Calculated properties

r2SCAN+rVV10 gives an isolated Bi adatom at a close-packed step edge of Nb(110) (remark: this method missed its lab check on barriers; the slab's magnetism may be an artefact) a barrier to adatom hopping along the ascending step edge, on the lower terrace side of 0.493 eV.
GGA-PBEsol gives a single ruthenium adatom at the Co-substituted A step (square microfacet) of Ru(0001), Co in every third edge site (remark: the same calculation in r2SCAN+rVV10 missed its lab check on barriers; a lower route may have been missed; functionals disagree on its spin; the added element's arrangement is assumed) a barrier to adatom hopping along the ascending step edge, on the lower terrace side of 1.461 eV and an energy barrier for an adatom at the upper step edge to descend by exchange with a step-edge atom of 0.677 eV.